antipolar orthorhombic (Pbca) ZrO2 with La on 6.25% of the cation sites and compensating vacancies on 1.56% of the O sites, clamped to the polar phase's (001) plane at +3% biaxial strain, in its own lowest orientation, one quasi-random Zr30La2O63 cell by DFT-PBEsol (remark: not checked against measurements) => energy relative to the polar o-phase (Pca2_1) film -15.7 meV per formula unit
monoclinic (P21/c) Hf0.5Zr0.5O2 with Ce on 12.5% of the cation sites, clamped to the polar phase's (111) plane at +2% biaxial strain, in its own lowest orientation, one quasi-random Hf14Zr14Ce4O64 cell by DFT-PBEsol (remark: not checked against measurements) => energy relative to the polar o-phase (Pca2_1) film -1.3 meV per formula unit